First-principles data

r2SCAN gives Na<sub>6</sub>ZnO<sub>4</sub> [P6<sub>3</sub>mc] a m<sub>e</sub>* (DOS) of 0.35 m_e, a CB effective density of states at 300 K of 5.1e+18 per cm³, a splitting between the lowest and second-lowest conduction bands of 3.08 eV, a m<sub>h</sub>* of 4.8 m_e, a density of states effective mass of holes of 5.4 m_e and an effective density of states for holes at T = 300 K of 3.2e+20 per cm³. r2SCAN gives TiPdZnIn [F-43m] a mean atomic volume of 16.4 Å^3/atom. r2SCAN gives NiPt [Cmcm] an Im ε<sub>inter</sub> at ħω = 0.5 eV of 92, an Im ε<sub>inter</sub> at ħω = 0.75 eV of 60, an Im ε<sub>inter</sub> at ħω = 1 eV of 48, an Im ε<sub>inter</sub> at ħω = 1.25 eV of 40, an Im ε<sub>inter</sub> at ħω = 1.5 eV of 31 and an Im ε<sub>inter</sub> at ħω = 2 eV of 27. r2SCAN gives MnCo3Pt4 [Pmma] a DOS at E<sub>F</sub> of 0.54 per eV per atom. r2SCAN gives Nb<sub>3</sub>Ru<sub>4</sub>Ge [R-3m] a resistivity–mean free path product along the worst axis of 25.4 ×10⁻¹⁶ Ω m² and a charge-current spin polarization P<sub>j</sub> of 23 %. r²SCAN+rVV10 predicts that Ca<sub>2</sub>NiCu [R3m] has a resistivity–mean free path product along the worst axis of 17.7 ×10⁻¹⁶ Ω m². r2SCAN predicts that TaWFe<sub>4</sub> [F-43m] has a magnetization of 1.42 T and a spin polarisation at the Fermi level of -15 %. r²SCAN + spin-orbit coupling predicts that ZnAl<sub>2</sub>S<sub>4</sub> [Pm] has a magnitude of the valence-band spin splitting of 0.00 meV and a magnitude of the conduction-band spin splitting of 0.00 meV. r2SCAN gives SrPd<sub>3</sub>Zn<sub>2</sub> [P6/mmm] a Sr 4d projected DOS at the Fermi level (states/eV per Sr atom) of 0.30, a Pd 4d projected DOS at the Fermi level (states/eV per Pd atom) of 0.11 and a Zn 3d projected DOS at the Fermi level (states/eV per Zn atom) of 0.007. r2SCAN gives Lu3C2H [Immm] a R(450 nm) of 33 %, a R(550 nm) of 34 %, a R(633 nm) of 34 % and a R(650 nm) of 34 %. r2SCAN predicts that MgB<sub>2</sub>H<sub>6</sub> [P1] has a formation energy of -0.21 eV atom⁻¹. r2SCAN predicts that PbAlO(BO3) [Pnma] has a Pugh's ratio B/G of 1.63, a longitudinal sound velocity v<sub>L</sub> of 5.00 km/s, a transverse wave speed c<sub>T</sub> of 2.91 km/s, a Debye sound velocity v<sub>D</sub> of 3.23 km/s, a Debye characteristic temperature of 424 K and a κ<sub>L</sub>,min of 1.2 W/m-K. r²SCAN+rVV10 predicts that C<sub>5</sub>H<sub>7</sub>N<sub>3</sub>O<sub>3</sub> [P2<sub>1</sub>/c] has a formation energy of -0.25 eV atom⁻¹. r²SCAN + spin-orbit coupling gives PbPaF<sub>7</sub> [P2<sub>1</sub>/m] a SOC-corrected r2SCAN band gap of 3.69 eV. r²SCAN+rVV10 gives C<sub>4</sub>H<sub>5</sub>BK<sub>2</sub>O<sub>7</sub> [P2<sub>1</sub>2<sub>1</sub>2<sub>1</sub>] a ΔE(VB1–VB2) of 0.00 eV. r2SCAN gives NaV5S8 [Cm] a n(V 3d) per atom summed over filled states of 3.7, an occupied V 3d band center relative to the valence band maximum of -2.15 eV, a n(S 3p) per atom summed over filled states of 4.7 and an occupied S 3p band center relative to the valence band maximum of -3.57 eV. r²SCAN+rVV10 gives KHgBr<sub>2</sub>Cl [P2<sub>1</sub>/m] a shortest Hg–Cl distance of 2.39 angstrom, a shortest Hg–Br distance of 2.52 angstrom and a shortest K–Cl distance of 3.11 angstrom. r²SCAN+rVV10 gives Ag2MnInSe4 [I-4, No. 82] a mean atomic volume of 26.1 Å^3/atom. r2SCAN predicts that Zr<sub>2</sub>AgZn<sub>2</sub> [P4/mbm] has an elastic constant C<sub>11</sub> of 170 GPa, an elastic constant C<sub>12</sub> of 80.0 GPa, an elastic constant C<sub>13</sub> of 101 GPa, an elastic constant C<sub>33</sub> of 138 GPa, an elastic constant C<sub>44</sub> of 87.4 GPa and an elastic constant C<sub>66</sub> of 59.8 GPa. r2SCAN predicts that BaCuTeO<sub>6</sub> [P312] has a shortest Te–O distance of 1.93 angstrom, a shortest Cu–O distance of 1.94 angstrom and a shortest Ba–O distance of 2.68 angstrom. r2SCAN predicts that Y<sub>4</sub>GeAs<sub>2</sub>Se [P2/m] has a R(450 nm) of 34 %, a R(550 nm) of 35 %, a R(633 nm) of 34 % and a R(650 nm) of 34 %. r²SCAN+rVV10 gives BaAgAsS<sub>3</sub> [C2/m] an electron effective mass along [010] of 0.35 m_e, an effective electron mass at 6° to the a* axis of 0.72 m_e and an electron effective mass along a direction 6° from [001] of 1.1 m_e. r²SCAN+rVV10 predicts that TiTa<sub>4</sub>S<sub>10</sub> [R3m] has a V<sub>zz</sub> at the Ti nucleus of -5.36 ×10²¹ V/m², a Ti quadrupolar asymmetry parameter η<sub>Q</sub> of 0.00, a magnitude of e²qQ/h at the Ti site of 32.0 MHz and a highest Ti NQR frequency of 6.85 MHz. r2SCAN gives SrNiBN [P4/nmm] an absorption cross section per unit volume of a small sphere in water from 400 to 700 nm of 22 μm²/μm³ and an absorption cross section per unit volume of a small sphere in water from 700 to 1350 nm of 6.1 μm²/μm³. r2SCAN gives Sc<sub>4</sub>NiAl<sub>3</sub> [P4/mmm] a mean atomic volume of 18.3 Å^3/atom. r²SCAN shifted to the HSE06 gap gives MgZnO<sub>2</sub> [Pmc2<sub>1</sub>] a n (E ∥ a, λ = 589 nm) of 1.80, a refractive index n<sub>b</sub> at 589 nm of 1.79 and a n (E ∥ c, λ = 589 nm) of 1.81. r2SCAN predicts that Sc<sub>4</sub>ZrRh<sub>5</sub> [P4/mmm] has a formation energy of -1.02 eV atom⁻¹. r²SCAN + spin-orbit coupling predicts that Ag2HgOCl2 [Cmc21] has a SOC-corrected r2SCAN band gap of 1.03 eV. r2SCAN predicts that Sc<sub>5</sub>GaSb<sub>3</sub> [Pnma] has a calculated band gap with SOC of 0.00 eV. r²SCAN+rVV10 gives C<sub>12</sub>H<sub>8</sub>N<sub>2</sub>O<sub>6</sub>S [Pmn2<sub>1</sub>] a mean C Bader volume of 10.4 Å³, a mean H Bader volume of 5.6 Å³, a mean O Bader volume of 16.6 Å³, a mean N Bader volume of 6.7 Å³ and a mean S Bader volume of 6.9 Å³. r2SCAN predicts that MnHf<sub>5</sub>N<sub>6</sub> [C2/m] has a n(Mn 3d) per atom summed over filled states of 5.4, an occupied Mn 3d band center relative to the Fermi level of -3.36 eV, a n(Hf 5d) per atom summed over filled states of 2.3, an occupied Hf 5d band center relative to the Fermi level of -4.84 eV, a n(N 2p) per atom summed over filled states of 4.2 and an occupied N 2p band center relative to the Fermi level of -5.61 eV. r2SCAN gives BaAcPd2P2 [P-3m1] a mean atomic volume of 23.7 Å^3/atom.